DFT results

Crystal & Space group & System & Functional & Remark & Result \\
\hline
CdI$_{2}$ & - & 2D slab, parallel-stacked bilayer, I on top of I & DFT-LDA & - & bilayer binding energy 0.072 J m⁻² \\
In2Ga2P2BiSb & P3m1 & 1 + 1 superlattice & GGA-PBEsol & - & average volume per atom 28 Å³/atom \\
In4N2SbAs & Pmm2 & 1 + 1 superlattice & GGA-PBEsol & - & electronic DOS in a window of about ±0.4 eV centered on the Fermi energy 0.275 states/eV per atom \\
Sb$_{2}$SeTe$_{2}$ & - & 2D slab, bilayer, one layer rotated by 180°, Te directly above Sb & PBEsol+D3(BJ) & doubtful & conduction band minimum below the vacuum level 4.8 eV \\
SnAu$_{2}$Lu$_{2}$Ge & No. 156 & superlattice, 2/2 stacking & rev-vdW-DF2 & - & E$_{form}$ -0.7 eV per atom \\
SiGeS$_{4}$ & No. 49 & superlattice, 1/1 stacking & PBE+D3(BJ) & - & E$_{form}$ -0.6 eV per atom \\
W$_{2}$NbTaC$_{2}$N$_{2}$ & No. 25 & superlattice, 1/1 stacking & GGA-PBEsol & - & average volume per atom 10 Å³/atom \\
TiZrSi$_{2}$ & No. 31 & - & r2SCAN meta-GGA & - & electronic DOS in a window of about ±0.4 eV centered on the Fermi energy 0.323 states/eV per atom \\
GaSe & - & 2D slab & rev-vdW-DF2 & - & conduction band minimum below the vacuum level 4.1 eV \\
Zn$_{2}$Cd$_{2}$SeTe$_{3}$ & No. 25 & - & GLLB-SC & - & electron effective mass m* 0.08 m₀ \\
TiMo2RuN2 & Imm2 & - & r2SCAN meta-GGA & - & average volume per atom 12 Å³/atom \\
GeBi$_{2}$SeTe$_{3}$ & - & 2D slab, bilayer, one layer rotated by 180°, Te directly above Se & HSE06 hybrid DFT & doubtful: the step to a band edge, which was taken from another method's bands, may not hold here & electron work function 4.3 eV \\
Cd4TeSSe2 & P3m1 & 1 + 1 superlattice & MACE-MPA-0 (machine-learned potential) & - & K$_{0}$ 39 GPa \\
Zn$_{2}$SeTe & No. 156 & - & GGA-PBEsol & - & E$_{form}$ -0.5 eV per atom \\
MoHfCN & No. 164 & superlattice, 2/2 stacking & PET-OMAD-S (machine-learned potential) & - & average volume per atom 11 Å³/atom \\
Sn$_{2}$WZrS$_{8}$ & No. 12 & - & r2SCAN meta-GGA & - & average nearest-neighbor distance around S (CN = 3) 2.555 Å \\
Bi$_{2}$Te$_{3}$ & - & 2D slab, bilayer, 180° twist, Te on top of Te & PBE+D3(BJ) & - & conduction band minimum below the vacuum level 4.3 eV \\
Zn$_{2}$Hg$_{2}$Se$_{2}$TeS & No. 156 & superlattice, 1/1 stacking & GGA-PBEsol & - & average volume per atom 26 Å³/atom \\
L10 PdNi & No. 123 & superlattice, 1/1 stacking & PBE+SOC & - & total magnetic moment per atom 0.5 μB per atom \\
SrSeS & No. 67 & superlattice, 2/2 stacking & optB88-vdW & - & reciprocal of the direction-averaged inverse hole effective mass 0.787 m₀ \\
HfTiCN & P3m1 & 1 + 1 superlattice & DFT-LDA & - & electronic DOS in a window of about ±0.4 eV centered on the Fermi energy 0.378 states/eV per atom \\
C & - & sheet & DFT-LDA & doubtful & electron work function 4.5 eV \\
K4BrClI2 & Cm & 1 + 1 superlattice & DFT-LDA & - & E$_{form}$ -1.9 eV per atom \\
NbTaSrLi$_{2}$O$_{7}$ & No. 107 & superlattice, 1/1 stacking & r²SCAN+rVV10 & - & theoretical E$_{g}$ 2.0 eV \\
YLaH$_{2}$O$_{4}$ & No. 6 & superlattice, 1/1 stacking & GGA-PBE & - & electron effective mass m* 0.52 m₀ \\
NbS2 & - & sheet & PBE+D2 & doubtful: it includes the strain energy of another functional's geometry & E$_{form}$ -1.0 eV per atom \\
Ga$_{2}$TeSe & - & 2D slab, bilayer, one layer rotated by 180°, Te directly above Ga & r²SCAN+rVV10 & doubtful & valence band maximum below the vacuum level 5.7 eV \\
TlLuPI & - & 2D slab, bilayer, one layer rotated by 180°, Tl directly above Lu & HSE06 hybrid DFT & doubtful: the run may have ended in a false, metastable or unconverged electronic or spin state & conduction band minimum below the vacuum level 4.2 eV \\
Bi$_{2}$O$_{2}$S & No. 139 & - & GGA-PBE & - & E$_{form}$ -1.0 eV per atom \\
GaInTe$_{2}$ & - & 2D slab, bilayer, parallel stacking, Te above a hollow site & PBEsol+D4 & - & theoretical direct gap E$_{g}$,dir 0.981 eV \\
Cd2AsI & - & sheet, two layers, turned 180°, I over As & PBE+D3(BJ) & doubtful: the gap is so narrow that the bands may be crossed or inverted & theoretical E$_{g}$ 0.1 eV \\
NbMoSe2S2 & P3m1 & 2 + 2 superlattice & GFN1-xTB (tight binding) & - & electronic DOS in a window of about ±0.4 eV centered on the Fermi energy 0.504 states/eV per atom; max. Γ phonon freq. (computed cell) 362.0 cm⁻¹ \\